DFT results

According to anisotropic Eliashberg theory in r²SCAN, Zr3Sn [Pm-3m, no. 221] has an anisotropic Eliashberg Tc (r2SCAN) of 7.4 K. In experiments on Zr3Sn (A15, Pm-3n), the superconducting temperature is 0.92 K (rapidly quenched; highest reported, composition may deviate from 3:1).
At the HSE06+D3 level, Mg2GeS3 [P-3m1, no. 164] shows a net magnetic moment μ of 0.0 μ_B/atom.
At the HSE06 level, Tl12GeO4(TeO3)4 [I-43m, no. 217] shows a net magnetic moment μ of 0.0 μ_B/atom.
According to HSE06, Li2BaGeS4 [I-42m, no. 121] has a calculated Eg^dir of 3.25 eV. Experimentally, it has a band gap of 3.66 eV (tetragonal).
According to r2SCAN, K4Ca3LaMn8Sn4Sb4 [P4mm] has a modulus of rigidity of 21 GPa and a Young's modulus E of 52 GPa.
At the r2SCAN level, HfGeAs [P4/nmm] shows a ΔHf of -0.7 eV/atom.
According to G₀W₀@r²SCAN, infinite-layer CaCuO2 (start: r²SCAN) has a QP gap Eg from r2SCAN-based G0W0 of 1.68 eV, a spin-conserving Eg^dir (G0W0/r²SCAN) of 2.48 eV, an exchange splitting of the conduction band minimum from G0W0 on top of r2SCAN of 0.00 eV and a VBM spin splitting from G0W0 with an r2SCAN starting point of 0.00 eV. Experiment gives CaCuO2 (P4/mmm) a band gap of 1.5 eV.
At the r2SCAN level, YZr2N3 [P4/mmm] shows an atomic volume of 13 Å³ per atom.
At the r²SCAN+rVV10 level, (NO)F·3HF [R3] shows a ρ of 1.57 g cm⁻³, an E_hull (compound itself excluded from the hull) of 18 meV atom⁻¹ and a cohesive energy (E_coh) of 3.30 eV/atom.
According to r2SCAN, the (001) surface plane of Ni17BeGe6 [P4/nmm, no. 129] (no spin) has a surface formation energy of 2.2 J/m².
According to r²SCAN+rVV10, the (201) surface plane of (SF3)(BF4) (trifluorosulfonium tetrafluoroborate) [P213, no. 198] (remark: perhaps lowered by a distortion) has a surface formation energy of 0.2 J/m².
At the r2SCAN level, TaBi7H2 [P-3, no. 147] shows an atomic volume of 28 Å³ per atom.